DFT results

Q: What does rev-vdW-DF2//r2SCAN+rVV10 give for bis(ethylcyclopentadienyl)ruthenium adsorbed on a full inhibitor layer of butylsilane (bound by SiH3(nBu) → SiC4H11* + ½ H2; 6.1 per nm²) on Cu(111) (clean surface) (1.48 nm² cell) (remark: not checked against measurements)?
A: The molecular adsorption energy, E(surface + molecule) − E(surface) − E(molecule) is -0.44 eV.

Task: estimate the rev-vdW-DF2//r2SCAN+rVV10 result for (cyclopentadienyl)indium adsorbed on a full inhibitor layer of aniline (bound by aniline → C6H6N* + ½ H2; 2.6 per nm²) on Mo(110) (clean surface) (1.54 nm² cell) (remark: not checked against measurements).
Answer: molecular adsorption energy, E(surface + molecule) − E(surface) − E(molecule) -0.49 eV

Task: estimate the r2SCAN+rVV10 result for Mo(CO)6 adsorbed on a full inhibitor layer of diethyl sulfide (bound by Et2S → C2H5S* + C2H5*; 2.2 per nm²) on clean (100) surface of TiN (1.78 nm² cell) (remark: not checked against measurements).
Answer: molecular adsorption energy, E(surface + molecule) − E(surface) − E(molecule) -0.93 eV

Q: What does HSE06-D3(BJ)//r2SCAN+rVV10 give for MoCl5 adsorbed on a full inhibitor layer of pyridine (bound by pyridine → C5H4N* + H*; 2.0 per nm²), less one molecule per cell, on a-MoO3 with 4.1 OH/nm² (Mo native oxide model) (1.46 nm² cell) (remark: not checked against measurements; its electronic state is in doubt; one patch of a glass that a learned potential made)?
A: The molecular adsorption energy, E(surface + molecule) − E(surface) − E(molecule) is -1.92 eV.

Q: What does RPBE//r2SCAN+rVV10 give for H2 adsorbed on a full inhibitor layer of pyrrole (bound by pyrrole → C4H4N* + ½ H2; 4.7 per nm²) on W(110) (clean surface) (1.48 nm² cell) (remark: r2SCAN+rVV10 missed its lab check on layers' densities and losses)?
A: The molecular adsorption energy, E(surface + molecule) − E(surface) − E(molecule) is 0.26 eV.

Task: estimate the ωB97M-V//r2SCAN+rVV10 result for tricarbonyl(trimethylenemethane)ruthenium adsorbed on a full inhibitor layer of ethanol (bound by EtOH + OH* → C2H5O* + H2O; 5.9 per nm²) on amorphous HfO2 with 6.7 OH per nm² (1.19 nm² cell) (remark: not checked against measurements; one patch of a glass that a learned potential made).
Answer: molecular adsorption energy, E(surface + molecule) − E(surface) − E(molecule) -0.65 eV

Q: What does rev-vdW-DF2//r2SCAN+rVV10 give for bis(cyclopentadienyl)ruthenium adsorbed on bare NiSi(010), in the setting Pnma, whose b is the shortest axis (1.13 nm² cell) (remark: not checked against measurements; the adsorbed molecule has a nearly broken bond; the slab has a lower form)?
A: The molecular adsorption energy, E(surface + molecule) − E(surface) − E(molecule) is -1.97 eV.

Task: estimate the r2SCAN+rVV10 result for tricarbonyl(trimethylenemethane)ruthenium adsorbed on a full inhibitor layer of (dimethylamino)trimethylsilane (bound by SiMe3(NMe2) + H* → SiC3H9* + C2H7N; 2.5 per nm²) on hydroxylated SiO2(101) in the α-cristobalite phase with 4.9 single (Q³) silanol sites per nm² (1.63 nm² cell) (remark: not checked against measurements).
Answer: molecular adsorption energy, E(surface + molecule) − E(surface) − E(molecule) -0.47 eV

Q: What does r2SCAN+rVV10 give for tricarbonyl(trimethylenemethane)ruthenium adsorbed on a full inhibitor layer of pyridine (bound by pyridine → pyridine*; 1.9 per nm²) on OH-terminated disordered RuO2 layer on Ru(0001) at 3.8 OH/nm², modelling native ruthenium oxide (1.57 nm² cell) (remark: not checked against measurements; one patch of a glass that a learned potential made; the reference layer relaxed to a lower form)?
A: The molecular adsorption energy, E(surface + molecule) − E(surface) − E(molecule) is -1.08 eV.

Task: estimate the r2SCAN+rVV10 result for tris(acetylacetonato)ruthenium adsorbed on a full inhibitor layer of acetic acid (bound by AcOH → C2H3O2* + ½ H2; 7.6 per nm²), less one molecule per cell, on Ru(0001) (clean surface) (1.57 nm² cell) (remark: not checked against measurements).
Answer: molecular adsorption energy, E(surface + molecule) − E(surface) − E(molecule) -1.12 eV

Task: estimate the r2SCAN+rVV10 result for HfCl4 adsorbed on a full inhibitor layer of butanethiol (bound by BuSH → C4H9S* + H*; 3.6 per nm²), less one molecule per cell, on bare CoSi2(111) slab with a Si-Co-Si top trilayer (1.10 nm² cell) (remark: not checked against measurements).
Answer: molecular adsorption energy, E(surface + molecule) − E(surface) − E(molecule) -0.65 eV

Q: What does rev-vdW-DF2//r2SCAN+rVV10 give for tricarbonyl(trimethylenemethane)ruthenium adsorbed on a full inhibitor layer of butylphosphonic acid (bound by BuPO3H2 → PC4H10O3* + H*; 2.8 per nm²), less one molecule per cell, on wz-CoO(0001) with 5.7 bridging OH nm⁻², as a model of the native oxide on cobalt (1.40 nm² cell) (remark: not checked against measurements; this method nearly closes the oxide's gap)?
A: The molecular adsorption energy, E(surface + molecule) − E(surface) − E(molecule) is -0.84 eV.

Task: estimate the optB88-vdW//r2SCAN+rVV10 result for tetrakis(dimethylamido)zirconium adsorbed on a full inhibitor layer of acetylacetone (enol) (bound by Hacac + OH* → C5H7O2* + H2O; 3.0 per nm²), less one molecule per cell, on hydroxylated monoclinic ZrO2(-111), with 4.5 bridging OH per nm² (1.33 nm² cell) (remark: not checked against measurements; the reference layer relaxed to a lower form).
Answer: molecular adsorption energy, E(surface + molecule) − E(surface) − E(molecule) -1.32 eV

Q: What does ωB97M-V//r2SCAN+rVV10 give for H2 adsorbed on amorphous Ta2O5 at 4.7 OH·nm⁻² bearing the O-Ru(EtCp)* species left when Ru(EtCp)(dmpd) reacts with O-H* and loses its dmpd ligand as Hdmpd (1.27 nm² cell) (remark: not checked against measurements; a bond of the adsorbed molecule is much longer than in the gas; one patch of a glass that a learned potential made; the precursor's own reaction is doubtful; the slab has a lower form)?
A: The molecular adsorption energy, E(surface + molecule) − E(surface) − E(molecule) is -0.55 eV.

Q: What does r2SCAN+rVV10 give for tricarbonyl(2,3-dimethylbutadiene)ruthenium adsorbed on amorphous Si3N4 slab terminated by F (4.3 per nm²) and NH (4.3 per nm²) (1.16 nm² cell) (remark: not checked against measurements; one patch of a glass that a learned potential made; the slab has a lower form)?
A: The molecular adsorption energy, E(surface + molecule) − E(surface) − E(molecule) is -0.80 eV.

Task: estimate the HSE06-D3(BJ)//r2SCAN+rVV10 result for MoO2Cl2 adsorbed on a full inhibitor layer of butanethiol (bound by BuSH + NH2* → C4H9S* + NH3; 3.4 per nm²), less one molecule per cell, on (2×1)-reconstructed Si(100) with each dimer capped by one NH2 and one H (NH2 groups all on the same side of the row) (1.18 nm² cell) (remark: not checked against measurements).
Answer: molecular adsorption energy, E(surface + molecule) − E(surface) − E(molecule) -1.33 eV

Task: estimate the rev-vdW-DF2//r2SCAN+rVV10 result for Mo(CO)6 adsorbed on a full inhibitor layer of butyltrihydroxysilane (bound by Si(nBu)(OH)3 + OH* → SiC4H11O3* + H2O; 3.6 per nm²) on amorphous Al2O3 with 7.2 OH per nm² (1.11 nm² cell) (remark: not checked against measurements; one patch of a glass that a learned potential made; the reference layer relaxed to a lower form; the slab has a lower form).
Answer: molecular adsorption energy, E(surface + molecule) − E(surface) − E(molecule) -0.42 eV

Q: What does optB88-vdW//r2SCAN+rVV10 give for tetrakis(dimethylamido)hafnium adsorbed on a full inhibitor layer of butanethiol (bound by BuSH + OH* → C4H9S* + H2O; 5.8 per nm²), less one molecule per cell, on hydroxyl-covered hexagonal La2O3(0001) (OH coverage 10.0 nm⁻²) (1.20 nm² cell) (remark: not checked against measurements; the slab has a lower form; the surface has many forms, and lower ones may exist)?
A: The molecular adsorption energy, E(surface + molecule) − E(surface) − E(molecule) is -1.01 eV.